Computed values

At the LDA (VWN) level, β-lithium aluminide shows a density of states N(E) averaged over approximately E_F ± 0.2 eV of 0.177 states/eV per atom and a mean Fermi speed of 5.478 10⁵ m/s.
At the DFT-LDA level, SnHfMoSe6 (tin hafnium molybdenum selenide) (space group P3m1, #156) shows a density of states N(E) averaged over approximately E_F ± 0.2 eV of 0.249 states/eV per atom.
At the GGA-PBEsol level, a 2D sheet of vanadium disulfide (with the lattice vectors of TaS2) shows a density of states N(E) averaged over approximately E_F ± 0.2 eV of 0.500 states/eV per atom, a spin polarization around the Fermi energy of 20.48 % and a max. atomic spin moment m_s of 0.869 μB.
According to rev-vdW-DF2, AuN2 (gold nitride) (space group Fmmm, #69) (with the lattice vectors of AuO2) has a density of states N(E) averaged over approximately E_F ± 0.2 eV of 0.750 states/eV per atom and a mean Fermi speed of 3.199 10⁵ m/s.
According to GGA-PBE, ordered Hf0.5Zr0.5Mo2 (space group F-43m, #216) (-3% uniaxial strain parallel to [001]) has a density of states N(E) averaged over approximately E_F ± 0.2 eV of 0.553 states/eV per atom, an E_strained − E_unstrained of 8.552 meV atom⁻¹ and an axial stress under uniaxial loading (tensile positive) of -4.781 GPa.
At the GGA-PBE level, CMoNTi2W (space group Imm2, #44) (+0.5% biaxial strain parallel to (001)) shows a density of states N(E) averaged over approximately E_F ± 0.2 eV of 0.828 states/eV per atom, an E_strained − E_unstrained of 0.914 meV atom⁻¹ and an average in-plane stress (tensile positive) of 2.318 GPa.
According to r2SCAN+SOC, Al2NP (space group P3m1) has a density of states N(E) averaged over approximately E_F ± 0.2 eV of 0.230 states/eV per atom.
According to revPBE, the Nb-W-Ir-Pt compound NbW5IrPt (space group Pmm2, #25) has a density of states N(E) averaged over approximately E_F ± 0.2 eV of 1.045 states/eV per atom.
According to r²SCAN, AgCu2Bi (space group F-43m) has a density of states N(E) averaged over approximately E_F ± 0.2 eV of 0.331 states/eV per atom and a mean Fermi speed of 7.581 10⁵ m/s.
At the WC level, the Pd-Cu-Sn-Bi compound PdCuSnBi (space group P3m1, #156) shows a density of states N(E) averaged over approximately E_F ± 0.2 eV of 0.392 states/eV per atom and a mean Fermi speed of 9.366 10⁵ m/s.
According to PBE+D3(BJ), Ti2SSe2Te (space group Cm) (on the lattice of Hf2SSe2Te) (remark: doubtful) has a density of states N(E) averaged over approximately E_F ± 0.2 eV of 0.238 states/eV per atom.
At the GGA-PBE level, AuGaSe2 (gold gallium selenide) (space group C2/m, #12) shows a density of states N(E) averaged over approximately E_F ± 0.2 eV of 0.433 states/eV per atom and a mean Fermi speed of 6.351 10⁵ m/s.
According to GGA-PBEsol, NiTiSb (space group F-43m) has a density of states N(E) averaged over approximately E_F ± 0.2 eV of 1.075 states/eV per atom, a mean Fermi speed of 2.477 10⁵ m/s, a Drude ħω_p (rms average over x, y and z) of 3.624 eV and a mean ρ_0 × λ over crystal directions of 10.75 10⁻¹⁶ Ω m².
According to DFT-LDA, AsHg2I (space group R3m, #160) has a density of states N(E) averaged over approximately E_F ± 0.2 eV of 0.101 states/eV per atom.
At the rSCAN level, Mo (space group Im-3m) shows a density of states N(E) averaged over approximately E_F ± 0.2 eV of 0.552 states/eV per atom and a mean Fermi speed of 8.483 10⁵ m/s.
At the DFT-LDA level, CoGeIrSi (space group P2_1, #4) (-2% uniaxial strain parallel to [001]) (remark: doubtful: the average over energy may be far from the value at the Fermi level itself, and can even change the other way) shows a density of states N(E) averaged over approximately E_F ± 0.2 eV of 0.348 states/eV per atom.